Relaxed structures from a DFT study of an O vacancy near the interface of SiO2 on Si0.75Ge0.25(110) strained to Si

They can include metastable forms and reference structures, such as a clean host or a free molecule. Learned potentials proposed many of the starting structures, and made any amorphous part.

A periodic cell (Ge24H6O72Si128, charge +1, net moment 1 μB), relaxed in r2SCAN:
230
Lattice="10.8886 0 0 0 11.5491 0 -0.1192 0.8476 31.2664" pbc="T T T"
Si 1.499 4.097 0.512
Si 1.478 0.328 0.596
Si 7.916 2.154 0.612
Si 7.95 6.098 0.617
Si 1.452 7.903 0.619
Si 2.884 2.202 0.74
Si 2.847 6.031 0.682
Si 2.712 9.885 0.682
Si 6.579 0.227 0.784
Si 6.678 4.141 0.81
Si 6.681 8.049 0.814
Si 8.041 9.954 0.763
Si 9.473 2.201 2.44
Si -0.001 4.118 2.421
Si 9.479 6.032 2.45
Si 10.874 0.299 2.483
Ge -0.001 7.958 2.542
Si 9.506 9.931 2.59
Si 5.334 0.248 2.746
Si 4.017 6.055 2.712
Si 3.966 9.913 2.677
Si 4.04 2.192 2.753
Ge 5.404 4.128 2.79
Ge 5.382 8.002 2.78
Si 1.223 0.276 4.52
Si 8.15 2.191 4.452
Si 1.268 4.163 4.462
Si 8.193 6.044 4.482
Si 6.767 0.292 4.589
Ge 2.607 2.198 4.617
Si 6.844 4.135 4.65
Si 2.655 6.046 4.598
Si 1.28 7.95 4.588
Ge 2.634 9.9 4.627
Ge 8.175 9.903 4.587
Si 6.809 7.952 4.66
Si 10.848 0.241 6.499
Si 5.451 0.255 6.544
Ge 9.454 2.174 6.47
Ge -0.023 4.144 6.482
Si 5.461 4.142 6.549
Si 4.064 6.046 6.505
Si 9.488 6.092 6.457
Si 10.858 7.977 6.541
Ge 4.061 2.211 6.574
Si 5.427 7.967 6.566
Si 4.069 9.903 6.557
Si 9.501 9.894 6.569
Ge 8.127 6.055 8.423
Ge 1.334 0.272 8.468
Si 6.782 0.269 8.48
Si 2.701 2.216 8.527
Si 8.127 2.185 8.468
Si 1.325 4.11 8.481
Si 6.767 4.105 8.489
Ge 2.714 6.045 8.483
Si 1.328 8 8.478
Si 6.743 8.008 8.522
Si 2.735 9.871 8.502
Si 8.145 9.894 8.496
Si 9.486 2.189 10.4
Si -0.007 4.08 10.425
Si 4.072 6.086 10.446
Ge 9.54 6.063 10.408
Si 0.021 8.013 10.442
Si 9.508 9.901 10.42
Si -0.031 11.814 10.446
Ge 5.411 11.81 10.448
Si 4.009 2.204 10.468
Ge 5.422 4.118 10.465
Si 5.433 7.98 10.484
Si 4.032 9.866 10.475
Si 8.141 2.189 12.338
Si 2.689 2.182 12.409
Si 1.322 4.102 12.378
Si 6.783 4.097 12.426
Ge 8.144 6.047 12.401
Ge 2.689 6.056 12.384
Si 1.314 8.019 12.423
Si 6.745 7.99 12.446
Si 2.718 9.895 12.435
Ge 8.166 9.893 12.399
Si 1.347 11.806 12.371
Si 6.777 11.838 12.411
Si 4.065 2.174 14.323
Ge 9.528 2.22 14.274
Si 0.024 4.147 14.34
Si 9.539 6.061 14.33
Si 5.433 11.823 14.343
Si 5.441 4.069 14.357
Ge 4.103 6.062 14.378
Si -0.014 7.974 14.375
Si 5.439 8.022 14.414
Si 4.044 9.918 14.41
Si 9.492 9.863 14.391
Ge 0.025 11.776 14.366
Si 1.461 4.098 16.221
Ge 8.113 6.046 16.237
Si 2.79 2.166 16.286
Ge 8.231 2.194 16.305
Si 6.762 4.09 16.293
Si 2.737 6.028 16.327
Si 8.093 9.898 16.283
Si 6.779 11.828 16.273
Ge 1.316 7.971 16.392
Si 6.704 8.006 16.41
Si 2.722 9.921 16.397
Si 1.363 11.85 16.354
Si 9.554 5.937 18.11
Si 4.128 2.17 18.235
Si 9.693 2.336 18.231
Si 0.24 4.195 18.186
Si 9.436 9.966 18.189
Si 5.474 11.791 18.228
Si 5.458 4.097 18.261
Si 4.04 5.966 18.282
Si 10.696 7.977 18.295
Si -0.018 11.815 18.288
Si 5.291 7.933 18.386
Si 4.018 9.973 18.401
H 3.202 2.156 19.407
O 8.632 2.753 19.421
O 8.598 5.508 19.387
O 6.468 11.737 19.539
O 6.392 4.1 19.624
O 1.084 4.336 19.617
O 8.548 10.095 19.573
O 0.879 11.597 19.648
O 3.18 5.904 19.684
O 6.141 7.685 19.792
O 3.145 10.283 19.775
Si 7.968 4.131 19.974
Si 7.455 10.865 20.475
Si 1.96 5.332 20.577
Si 0.32 7.95 20.582
Si 1.804 10.678 20.613
O 1.067 6.588 21.068
O 1.102 9.292 21.053
H 9.878 7.974 21.216
Si 6.125 8.204 21.32
O 6.672 9.726 21.313
O 8.278 4.144 21.53
O 8.129 11.897 21.514
O 2.495 4.582 21.904
O 4.629 8.258 21.953
O 2.025 11.524 21.96
O 6.976 7.214 22.297
O 5.008 4.034 22.6
O 3.131 2.16 22.702
Si 3.422 3.746 22.943
Si 7.725 0.85 23
O 6.64 2.034 22.971
Si 8.759 4.615 22.979
O 9.192 6.184 23.041
Si 2.12 1.006 23.201
O 10.022 3.743 23.452
Si 8.085 7.286 23.494
Si 6.131 3.421 23.617
Si 4.425 8.374 23.557
O 0.734 1.704 23.665
O 8.4 8.879 23.661
O 9.053 1.297 23.776
O 7.023 11.187 23.773
O 7.428 4.357 23.882
O 3.176 9.303 23.931
O 4.07 6.893 24.133
Si 10.232 2.308 24.183
O 5.791 8.954 24.229
Si 7.209 9.733 24.402
O 2.695 11.777 24.502
H 0.352 9.227 24.788
O 0.776 10.086 24.847
O 5.362 3.245 25.047
O 7.772 6.861 25.046
Si 2.378 10.26 24.969
Si 3.816 3.755 25.295
Si 3.526 6.698 25.65
O 10.135 2.565 25.785
O 1.933 7.029 25.751
O 7.571 9.944 25.963
O 3.809 5.179 26.095
O 10.239 7.212 26.084
O 3.095 2.681 26.28
O 9.067 4.917 26.333
Si 8.776 6.507 26.271
O 2.886 9.982 26.488
H 6.512 12.223 26.484
O 4.324 7.758 26.563
Si 9.463 3.47 26.943
Si 0.765 7.085 26.867
Si 6.723 10.872 27.003
Si 4.051 9.188 27.278
O 5.327 10.139 27.264
O 8.132 2.819 27.61
O 8.115 7.08 27.627
O 1.374 1.321 27.749
Si 2.639 2.321 27.783
O 0.858 5.8 27.816
O 0.988 8.343 27.843
O 10.477 3.616 28.2
O 7.478 10.939 28.432
O 9.873 12.067 28.538
O 2.198 3.674 28.569
O 3.794 1.577 28.656
Si 0.819 4.498 28.748
O 9.675 9.464 28.698
O 3.789 8.795 28.835
Si 0.551 12.153 28.93
Si 7.48 3.379 28.982
O 7.463 4.979 28.951
Si 7.435 6.577 28.992
Si 0.353 9.211 29.028
O 5.944 2.924 29.081
O 5.908 7.118 29.089
O 1.115 10.641 29.115
Si 8.933 10.856 29.072
Si 4.778 2.11 29.822
Si 4.741 7.953 29.843
O 8.323 2.902 30.3
O 0.611 4.89 30.309
O 8.315 7.045 30.288
O 0.684 1.364 30.361
O 0.485 8.52 30.486
O 5.472 0.941 30.712
O 3.789 6.94 30.679
O 8.858 10.939 30.685
O 3.927 3.05 30.832
O 5.476 8.996 30.84
H 3.551 10.762 30.819
H 5.568 5.017 30.975

A periodic cell (Ge24H6O72Si128, charge +2), relaxed in r2SCAN:
230
Lattice="10.8886 0 0 0 11.5491 0 -0.1192 0.8476 31.2664" pbc="T T T"
Si 1.456 4.056 0.53
Si 1.436 0.274 0.604
Si 7.889 2.096 0.646
Si 7.91 6.058 0.626
Si 1.432 7.848 0.589
Si 2.681 9.84 0.675
Si 6.553 0.178 0.808
Si 2.832 2.161 0.752
Si 6.661 4.087 0.823
Si 2.798 5.969 0.754
Si 6.609 7.989 0.794
Si 7.983 9.883 0.759
Si 10.838 4.094 2.424
Si 10.841 0.266 2.493
Si 9.45 2.166 2.458
Si 9.445 6.012 2.453
Ge 10.859 7.936 2.517
Si 9.469 9.897 2.58
Si 3.932 9.885 2.678
Si 5.302 0.218 2.759
Si 4.015 2.162 2.753
Ge 5.374 4.103 2.796
Si 3.989 6.025 2.755
Ge 5.34 7.979 2.777
Si 1.203 0.262 4.526
Si 8.126 2.182 4.466
Si 1.245 4.151 4.458
Si 8.166 6.043 4.488
Si 6.748 0.28 4.595
Ge 2.58 2.192 4.615
Si 6.827 4.124 4.647
Si 2.623 6.039 4.625
Si 1.257 7.942 4.577
Si 6.788 7.947 4.648
Ge 2.607 9.894 4.631
Ge 8.154 9.897 4.586
Si 5.435 0.268 6.548
Si 10.833 0.256 6.506
Ge 9.445 2.18 6.475
Si 5.447 4.157 6.548
Ge 10.847 4.157 6.48
Si 4.056 6.057 6.512
Si 9.479 6.1 6.454
Si 10.843 7.992 6.536
Ge 4.052 2.221 6.564
Si 5.412 7.984 6.56
Si 4.058 9.911 6.554
Si 9.492 9.903 6.563
Ge 8.12 6.091 8.424
Ge 1.339 0.298 8.466
Si 6.784 0.296 8.476
Si 8.12 2.217 8.472
Si 2.696 2.251 8.52
Si 1.324 4.137 8.468
Si 6.77 4.134 8.48
Ge 2.708 6.078 8.485
Si 1.329 8.027 8.469
Si 6.744 8.037 8.509
Si 2.731 9.902 8.505
Si 8.143 9.927 8.491
Si -0.023 0.317 10.448
Ge 5.416 0.31 10.443
Si 9.498 2.234 10.395
Si 4.027 2.251 10.447
Si -0.005 4.133 10.413
Si 4.083 6.136 10.433
Ge 9.552 6.111 10.399
Si 0.029 8.064 10.441
Si 9.524 9.949 10.407
Ge 5.428 4.172 10.458
Si 5.444 8.032 10.476
Si 4.044 9.909 10.473
Si 8.158 2.252 12.338
Si 6.798 0.349 12.397
Si 2.705 2.253 12.389
Si 1.341 4.17 12.354
Si 6.811 4.163 12.405
Ge 2.707 6.127 12.371
Ge 8.167 6.118 12.404
Si 1.333 8.089 12.422
Si 6.77 8.057 12.431
Si 2.738 9.964 12.439
Ge 8.189 9.96 12.391
Si 1.372 11.87 12.368
Si 4.114 2.259 14.279
Ge 9.569 2.296 14.259
Si 0.051 4.23 14.317
Si 5.478 4.161 14.342
Si 9.571 6.147 14.332
Si 5.461 11.899 14.34
Ge 4.141 6.154 14.352
Si 0.017 8.059 14.388
Si 5.473 8.12 14.4
Si 4.067 9.999 14.418
Si 9.525 9.954 14.376
Ge 0.064 11.858 14.375
Si 1.488 4.198 16.194
Si 6.845 4.191 16.248
Si 6.846 11.943 16.244
Si 2.807 2.251 16.255
Ge 8.296 2.294 16.309
Si 2.768 6.12 16.286
Ge 8.159 6.185 16.261
Si 8.176 10.006 16.3
Ge 1.355 8.066 16.411
Si 6.749 8.139 16.388
Si 2.765 10.013 16.428
Si 1.395 11.926 16.383
Si 4.364 2.271 17.968
Si 0.245 4.341 18.134
Si 9.74 2.452 18.241
Si 5.535 4.237 18.221
Si 4.092 6.089 18.206
Si 9.581 6.088 18.153
Si 9.539 10.081 18.209
Si 5.563 11.851 18.229
Si 5.35 8.044 18.356
Si 10.798 8.104 18.372
Si 4.062 10.088 18.437
Si 0.066 11.961 18.358
O 8.681 2.858 19.442
O 8.671 5.609 19.453
O 6.541 11.804 19.548
O 6.43 4.212 19.608
O 1.085 4.552 19.567
O 3.28 6.005 19.64
O 8.611 10.131 19.571
O 6.224 7.713 19.735
O 0.988 11.836 19.737
O 3.274 10.527 19.847
Si 8.006 4.229 19.985
Si 2.013 5.505 20.494
Si 7.515 10.89 20.462
Si 0.498 8.186 20.673
Si 1.952 10.952 20.695
H 3.755 2.437 21.102
O 1.274 6.803 21.108
O 1.251 9.566 21.16
Si 6.181 8.218 21.263
O 6.721 9.744 21.28
H 10.094 8.178 21.382
O 8.201 11.899 21.52
O 8.221 4.196 21.562
O 2.542 4.586 21.749
O 4.669 8.28 21.854
O 2.268 11.932 22.009
Si 3.628 3.478 22.12
O 6.991 7.21 22.259
O 5.034 4.086 22.613
O 6.614 2.027 22.861
Si 7.707 0.837 22.975
Si 8.75 4.615 23.007
O 9.182 6.177 23.086
O 10.006 3.711 23.449
Si 4.403 8.395 23.445
Si 2.123 1.081 23.465
Si 8.061 7.288 23.494
O 3.086 2.6 23.568
Si 6.156 3.385 23.586
O 8.366 8.883 23.634
O 3.169 9.384 23.73
O 6.943 11.187 23.702
O 8.975 1.306 23.834
O 0.675 1.65 23.787
O 7.427 4.303 23.932
O 3.95 6.932 23.974
Si 10.158 2.307 24.247
O 5.747 8.938 24.2
Si 7.166 9.741 24.354
O 2.75 11.743 24.637
O 5.306 3.074 24.949
H 0.389 9.237 24.93
O 0.873 10.065 24.947
O 7.687 6.853 25.027
Si 2.482 10.155 24.977
Si 3.725 3.278 25.139
O 3.305 4.814 25.268
Si 3.272 6.446 25.354
O 1.731 6.926 25.544
O 10.091 2.578 25.828
O 7.585 9.993 25.886
O 10.115 7.192 26.089
O 3.087 2.41 26.288
O 8.962 4.889 26.335
Si 8.662 6.481 26.281
O 3.163 9.669 26.36
O 4.089 7.149 26.561
H 5.854 11.706 26.685
Si 0.678 7.038 26.787
Si 9.387 3.466 26.989
Si 6.58 10.487 27.067
Si 4.096 8.647 27.226
O 5.577 9.249 27.266
O 8.082 2.749 27.624
O 7.988 7.037 27.629
O 0.844 5.765 27.74
O 0.975 8.315 27.722
O 1.278 1.266 27.768
Si 2.572 2.211 27.826
O 10.416 3.631 28.224
O 2.167 3.647 28.447
O 7.411 10.761 28.418
O 9.789 11.961 28.54
O 3.73 1.506 28.703
Si 0.801 4.488 28.718
O 9.663 9.357 28.666
O 3.702 8.47 28.786
Si 0.462 12.072 28.949
Si 7.435 3.299 29.012
O 7.512 4.896 28.961
Si 7.397 6.488 29.025
Si 0.353 9.131 28.971
O 5.878 2.894 29.066
O 5.843 6.914 29.149
O 1.08 10.576 29.066
Si 8.876 10.719 29.062
Si 4.73 2.082 29.851
Si 4.687 7.776 29.885
O 8.264 2.794 30.318
O 0.655 4.883 30.272
O 8.283 7.004 30.29
O 0.61 1.286 30.37
O 0.533 8.423 30.412
O 5.439 0.926 30.732
O 8.798 10.805 30.668
O 3.856 3.035 30.817
O 3.768 6.797 30.775
O 5.415 8.902 30.793
H 3.52 10.724 30.81
H 5.563 4.934 30.978

A periodic cell (Ge24H6O72Si128), relaxed in r2SCAN:
230
Lattice="10.8886 0 0 0 11.5491 0 -0.1192 0.8476 31.2664" pbc="T T T"
Si 1.439 4.065 0.51
Si 1.446 0.264 0.558
Si 7.9 6.029 0.613
Si 1.428 7.849 0.594
Si 7.9 2.069 0.671
Si 2.791 5.971 0.739
Si 6.595 7.967 0.727
Si 2.691 9.831 0.676
Si 8.001 9.851 0.741
Si 2.828 2.169 0.753
Si 6.661 4.058 0.837
Si 6.585 0.143 0.897
Si 10.847 4.084 2.43
Si 9.441 5.998 2.446
Si 10.86 0.25 2.472
Si 9.465 2.151 2.472
Ge 10.867 7.915 2.526
Si 9.484 9.875 2.567
Si 3.995 6.014 2.739
Ge 5.353 7.967 2.739
Si 3.941 9.872 2.681
Si 5.298 0.214 2.811
Si 3.99 2.15 2.774
Ge 5.368 4.082 2.804
Si 1.208 0.244 4.523
Si 8.137 2.173 4.479
Si 1.252 4.144 4.471
Si 8.171 6.03 4.488
Si 6.756 0.272 4.63
Ge 2.579 2.181 4.644
Si 2.639 6.028 4.623
Si 1.267 7.924 4.586
Si 6.793 7.935 4.628
Ge 2.616 9.879 4.634
Ge 8.162 9.887 4.578
Si 6.829 4.11 4.654
Si 10.841 0.245 6.505
Ge 9.457 2.171 6.488
Ge 10.857 4.154 6.496
Si 4.067 6.046 6.518
Si 9.48 6.09 6.463
Si 10.851 7.98 6.543
Si 5.445 0.26 6.577
Ge 4.059 2.211 6.589
Si 5.459 4.147 6.562
Si 5.425 7.975 6.552
Si 4.068 9.899 6.561
Si 9.498 9.89 6.564
Ge 8.13 6.083 8.437
Ge 1.347 0.289 8.47
Si 6.794 0.288 8.501
Si 2.705 2.245 8.543
Si 8.133 2.212 8.484
Si 1.336 4.132 8.49
Si 6.778 4.124 8.5
Ge 2.723 6.074 8.498
Si 1.338 8.018 8.478
Si 6.753 8.028 8.511
Si 2.742 9.895 8.511
Si 8.152 9.92 8.497
Si 9.511 2.232 10.408
Si 0.012 4.131 10.44
Ge 9.563 6.105 10.417
Si 0.041 8.062 10.449
Si 9.534 9.943 10.415
Si -0.01 0.314 10.453
Ge 5.426 0.31 10.466
Si 4.03 2.247 10.478
Ge 5.44 4.168 10.479
Si 4.096 6.128 10.453
Si 5.452 8.029 10.479
Si 4.055 9.905 10.482
Si 8.172 2.257 12.346
Si 6.811 0.35 12.42
Si 2.721 2.255 12.424
Si 1.356 4.168 12.394
Si 6.82 4.16 12.433
Ge 2.721 6.127 12.396
Ge 8.177 6.116 12.419
Si 1.348 8.082 12.43
Si 6.78 8.054 12.435
Si 2.748 9.964 12.446
Ge 8.199 9.962 12.397
Si 1.385 11.87 12.378
Si 4.117 2.265 14.333
Ge 9.578 2.302 14.272
Si 0.066 4.236 14.362
Si 5.492 4.164 14.371
Ge 4.15 6.149 14.385
Si 9.581 6.146 14.352
Si 0.027 8.06 14.389
Si 5.479 8.118 14.401
Si 9.542 9.947 14.38
Si 4.085 10.007 14.423
Ge 0.073 11.865 14.378
Si 5.478 11.914 14.356
Si 2.851 2.273 16.299
Ge 8.295 2.309 16.306
Si 1.508 4.197 16.252
Si 6.827 4.2 16.308
Si 2.785 6.128 16.336
Ge 8.168 6.171 16.274
Si 8.166 10.014 16.279
Si 6.847 11.937 16.276
Ge 1.371 8.07 16.406
Si 6.756 8.13 16.386
Si 2.774 10.023 16.424
Si 1.429 11.957 16.366
Si 4.202 2.279 18.244
Si 9.759 2.474 18.231
Si 0.293 4.355 18.224
Si 9.605 6.087 18.163
Si 9.556 10.109 18.157
Si 5.548 11.898 18.227
Si 5.518 4.215 18.269
Si 4.101 6.082 18.279
Si 10.788 8.124 18.341
Si 0.08 11.979 18.316
Si 5.347 8.055 18.35
Si 4.069 10.11 18.436
H 3.28 2.269 19.422
O 8.657 2.86 19.397
O 8.668 5.618 19.445
O 8.674 10.225 19.542
O 6.533 11.804 19.547
O 6.437 4.233 19.648
O 1.11 4.561 19.671
O 3.28 6.019 19.71
O 6.294 7.766 19.694
O 0.965 11.833 19.702
O 3.233 10.514 19.819
Si 8.017 4.231 19.986
Si 7.565 10.948 20.443
Si 2.026 5.542 20.606
Si 0.45 8.219 20.636
Si 1.924 10.966 20.687
O 1.23 6.863 21.099
O 1.197 9.584 21.134
Si 6.241 8.268 21.22
H 10.023 8.205 21.308
O 6.859 9.757 21.277
O 8.331 4.173 21.542
O 8.218 11.983 21.497
O 4.713 8.434 21.741
O 2.509 4.789 21.954
O 2.222 11.9 21.989
O 6.966 7.227 22.249
O 6.535 2.087 22.758
Si 7.644 0.926 22.926
O 4.925 4.183 22.855
Si 8.75 4.616 23.014
O 9.158 6.192 23.087
Si 3.333 4.131 23.173
O 2.9 2.583 23.316
Si 4.395 8.573 23.317
Si 2.089 1.188 23.394
O 10.019 3.761 23.52
Si 8.032 7.294 23.49
Si 6.097 3.374 23.637
O 8.354 8.886 23.631
O 3.23 9.631 23.593
O 6.921 11.229 23.627
O 0.548 1.555 23.713
O 3.808 7.144 23.779
O 8.845 1.425 23.858
O 7.407 4.303 23.883
O 5.743 8.985 24.144
Si 10.13 2.308 24.24
Si 7.16 9.795 24.291
O 3.11 4.904 24.639
O 2.648 11.86 24.649
H 0.581 9.089 24.754
O 0.91 9.977 24.909
Si 2.502 10.264 24.898
O 7.655 6.847 25.025
O 5.478 2.909 25.059
Si 3.16 6.489 25.096
O 1.64 6.947 25.46
O 10.095 2.539 25.843
O 7.565 10.065 25.826
O 10.072 7.115 26.129
O 3.227 9.664 26.239
O 8.884 4.824 26.331
Si 8.611 6.42 26.27
Si 4.747 3.593 26.375
O 4.021 7.091 26.352
O 3.482 2.532 26.617
Si 0.662 6.988 26.762
H 5.736 11.614 26.754
Si 9.372 3.421 26.984
Si 6.548 10.424 27.037
Si 4.107 8.568 27.071
O 5.619 9.113 27.172
O 7.945 6.956 27.631
O 1.334 1.27 27.739
O 8.088 2.676 27.651
O 0.918 5.695 27.684
O 0.961 8.247 27.723
Si 2.641 2.199 27.951
O 10.386 3.643 28.229
O 7.408 10.698 28.379
O 9.81 11.924 28.485
O 2.129 3.582 28.639
O 3.716 8.386 28.645
Si 0.785 4.475 28.733
O 9.664 9.327 28.671
Si 0.359 9.104 28.948
Si 0.49 12.047 28.885
O 3.629 1.398 28.97
Si 7.436 3.208 29.037
O 7.455 4.805 28.992
Si 7.362 6.4 29.02
O 1.099 10.546 28.997
Si 8.876 10.7 29.023
O 5.9 2.71 29.115
O 5.814 6.828 29.144
Si 4.664 7.746 29.804
Si 4.736 1.997 29.979
O 0.603 1.23 30.333
O 8.281 2.742 30.35
O 0.59 4.941 30.275
O 8.263 6.927 30.274
O 0.541 8.437 30.411
O 8.777 10.832 30.629
O 3.721 6.821 30.729
O 5.413 8.871 30.712
H 3.523 10.665 30.807
O 5.429 0.842 30.865
O 3.965 3.053 30.932
H 5.568 4.924 30.99

A periodic cell (Ge24H6O72Si128, charge +1, net moment 1 μB), relaxed in r2SCAN:
230
Lattice="10.8886 0 0 0 11.5491 0 -0.1192 0.8476 31.2664" pbc="T T T"
Si 1.46 4.052 0.531
Si 1.44 0.27 0.608
Si 7.895 2.092 0.648
Si 7.917 6.054 0.626
Si 1.436 7.845 0.594
Si 2.688 9.836 0.678
Si 6.559 0.175 0.809
Si 2.836 2.157 0.755
Si 6.667 4.083 0.826
Si 2.802 5.965 0.756
Si 6.615 7.984 0.797
Si 7.989 9.879 0.762
Si 10.845 4.09 2.427
Si 10.847 0.262 2.497
Si 9.456 2.162 2.461
Si 9.45 6.007 2.455
Ge 10.865 7.931 2.522
Si 9.474 9.893 2.583
Si 3.939 9.88 2.681
Si 5.308 0.215 2.76
Si 4.019 2.157 2.755
Ge 5.38 4.098 2.8
Si 3.994 6.02 2.757
Ge 5.347 7.974 2.779
Si 1.21 0.258 4.531
Si 8.132 2.18 4.471
Si 1.25 4.147 4.465
Si 8.172 6.039 4.492
Si 6.754 0.277 4.599
Ge 2.587 2.19 4.619
Si 2.629 6.036 4.628
Si 1.264 7.938 4.583
Ge 2.614 9.891 4.633
Ge 8.159 9.894 4.591
Si 6.833 4.12 4.653
Si 6.794 7.942 4.653
Si 10.838 0.255 6.509
Ge 9.45 2.176 6.482
Ge 10.852 4.157 6.487
Si 4.06 6.053 6.518
Si 9.482 6.097 6.462
Si 10.848 7.99 6.541
Si 5.44 0.267 6.552
Ge 4.057 2.219 6.572
Si 5.453 4.155 6.555
Si 5.417 7.982 6.564
Si 4.064 9.908 6.559
Si 9.498 9.9 6.569
Ge 8.124 6.09 8.431
Ge 1.343 0.297 8.472
Si 6.787 0.294 8.483
Si 8.124 2.217 8.476
Si 2.7 2.251 8.526
Si 1.329 4.136 8.478
Si 6.773 4.131 8.491
Ge 2.713 6.079 8.492
Si 1.333 8.025 8.475
Si 6.749 8.035 8.516
Si 2.735 9.903 8.508
Si 8.146 9.928 8.495
Ge 5.418 0.314 10.45
Si 9.499 2.235 10.403
Si 0 4.134 10.423
Si 4.09 6.132 10.441
Ge 9.555 6.11 10.41
Si 0.031 8.067 10.444
Si 9.526 9.949 10.413
Si -0.02 0.32 10.451
Si 4.025 2.252 10.458
Ge 5.432 4.173 10.466
Si 5.443 8.035 10.478
Si 4.048 9.911 10.476
Si 8.158 2.256 12.341
Si 6.797 0.351 12.409
Si 2.712 2.256 12.4
Si 1.347 4.169 12.367
Si 6.808 4.162 12.422
Ge 2.709 6.13 12.375
Ge 8.163 6.12 12.41
Si 1.341 8.086 12.422
Si 6.769 8.059 12.434
Si 2.739 9.969 12.439
Ge 8.187 9.966 12.391
Si 1.375 11.874 12.373
Si 4.099 2.26 14.312
Ge 9.567 2.297 14.265
Si 0.048 4.235 14.324
Si 9.571 6.151 14.337
Si 5.474 4.162 14.355
Ge 4.141 6.153 14.359
Si 0.018 8.063 14.381
Si 5.466 8.125 14.4
Si 9.534 9.948 14.37
Si 4.068 10.009 14.419
Ge 0.063 11.863 14.375
Si 5.464 11.911 14.351
Si 1.489 4.194 16.199
Si 2.817 2.262 16.277
Ge 8.28 2.298 16.301
Si 6.831 4.2 16.274
Si 2.76 6.128 16.291
Ge 8.152 6.185 16.256
Si 8.178 10.01 16.282
Si 6.845 11.928 16.266
Ge 1.353 8.071 16.406
Si 6.75 8.142 16.383
Si 2.757 10.022 16.425
Si 1.395 11.945 16.381
Si 4.224 2.28 18.142
Si 0.235 4.347 18.131
Si 9.573 6.092 18.148
Si 9.73 2.458 18.23
Si 5.509 4.214 18.214
Si 4.098 6.083 18.201
Si 9.53 10.085 18.197
Si 5.54 11.897 18.216
Si 5.338 8.052 18.341
Si 0.056 11.965 18.35
Si 10.79 8.11 18.368
Si 4.068 10.11 18.423
O 8.669 2.863 19.435
O 8.658 5.614 19.45
O 8.583 10.143 19.55
O 6.412 4.216 19.611
O 1.06 4.565 19.576
O 3.267 6.014 19.633
O 6.504 11.818 19.559
O 6.218 7.725 19.726
O 0.965 11.835 19.742
O 3.262 10.527 19.836
Si 7.987 4.233 19.97
Si 7.492 10.901 20.444
Si 2.005 5.513 20.486
Si 0.497 8.191 20.663
Si 1.944 10.954 20.682
H 3.75 2.427 21.11
O 1.273 6.811 21.117
Si 6.179 8.226 21.249
O 1.247 9.57 21.166
O 6.719 9.75 21.284
H 10.094 8.185 21.378
O 8.192 11.899 21.511
O 8.21 4.195 21.552
O 2.538 4.591 21.744
O 4.669 8.282 21.852
O 2.264 11.933 22.006
Si 3.623 3.482 22.11
O 6.986 7.216 22.254
O 5.026 4.092 22.615
O 6.604 2.025 22.859
Si 7.701 0.837 22.962
Si 8.743 4.614 22.992
O 9.178 6.175 23.081
O 10.001 3.714 23.442
Si 4.407 8.394 23.44
Si 2.119 1.083 23.457
Si 8.058 7.288 23.483
O 3.079 2.604 23.571
Si 6.15 3.386 23.58
O 8.369 8.882 23.631
O 3.173 9.382 23.734
O 6.945 11.189 23.704
O 8.97 1.31 23.822
O 0.671 1.65 23.785
O 7.425 4.3 23.926
O 3.955 6.932 23.975
Si 10.152 2.308 24.236
O 5.748 8.938 24.201
Si 7.169 9.741 24.347
O 2.74 11.744 24.636
O 5.302 3.077 24.946
H 0.41 9.211 24.867
O 7.688 6.853 25.021
O 0.875 10.045 24.956
Si 2.484 10.155 24.974
Si 3.72 3.278 25.131
O 3.302 4.815 25.272
Si 3.272 6.447 25.351
O 1.731 6.928 25.541
O 10.085 2.577 25.82
O 7.589 9.988 25.881
O 10.116 7.189 26.089
O 3.089 2.41 26.287
O 8.959 4.888 26.334
Si 8.66 6.48 26.275
O 3.168 9.677 26.362
O 4.084 7.151 26.562
H 5.861 11.702 26.685
Si 0.68 7.036 26.785
Si 9.387 3.464 26.983
Si 6.587 10.482 27.063
Si 4.098 8.65 27.225
O 5.581 9.246 27.263
O 8.085 2.745 27.624
O 7.987 7.035 27.624
O 0.848 5.76 27.734
O 0.979 8.308 27.725
O 1.282 1.263 27.769
Si 2.577 2.208 27.824
O 10.42 3.628 28.216
O 2.169 3.643 28.446
O 7.418 10.754 28.414
O 9.795 11.956 28.54
O 3.735 1.503 28.701
Si 0.804 4.484 28.715
O 9.668 9.352 28.667
O 3.707 8.473 28.786
Si 7.438 3.296 29.012
O 7.512 4.893 28.955
Si 7.397 6.485 29.022
Si 0.358 9.126 28.973
Si 0.468 12.068 28.95
O 5.881 2.889 29.064
O 5.844 6.911 29.146
O 1.085 10.572 29.063
Si 8.88 10.714 29.063
Si 4.734 2.077 29.851
Si 4.691 7.775 29.885
O 8.269 2.793 30.317
O 0.658 4.88 30.269
O 8.286 6.998 30.286
O 0.615 1.28 30.37
O 0.538 8.421 30.414
O 5.445 0.922 30.73
O 8.801 10.801 30.667
O 3.858 3.03 30.815
O 3.769 6.796 30.771
O 5.423 8.898 30.792
H 3.52 10.718 30.808
H 5.572 4.93 30.978
